Simulation summary

crystal  symmetry  method  result  experimental value
PtSnO4  Pnma, no. 62  DFT-r2SCAN  density 8.17 g/cm³; energy above competing phases 106 meV/atom; cohesive energy 4.52 eV/atom  -
PbBiTeI3  P-4m2, no. 115  r²SCAN+rVV10  density 6.19 g/cm³; energy above competing phases 12 meV/atom; cohesive energy 2.65 eV/atom  -
CoBO3  R-3c, no. 167  r²SCAN+U+rVV10  density 5.03 g/cm³; energy above competing phases 29 meV/atom  -
Nb6RhAl  Pm-3, no. 200  DFT-r2SCAN  density 8.30 g/cm³; cohesive energy 6.22 eV/atom; states at Fermi level 0.953 per eV per atom  -
GeSiTe3  P-3, no. 147  r²SCAN+rVV10  density 4.80 g/cm³; energy above competing phases 28 meV/atom; cohesive energy 3.33 eV/atom  -
CaMg2Sb2  P-3m1, no. 164  DFT-r2SCAN  density 3.88 g/cm³; energy above competing phases -98 meV/atom; cohesive energy 3.01 eV/atom  density = 3.95 g/cm³ (Al2CaSi2 type, direct density measurement)
Mg3AuGa3  C2/m, no. 12  DFT-r2SCAN  density 6.01 g/cm³; energy above competing phases 19 meV/atom; cohesive energy 2.72 eV/atom; states at Fermi level 0.27 per eV per atom  -
Nb6MoB8C3  P-3m1, no. 164  DFT-r2SCAN  density 7.30 g/cm³; energy above competing phases 60 meV/atom; cohesive energy 7.11 eV/atom; states at Fermi level 0.30 per eV per atom  -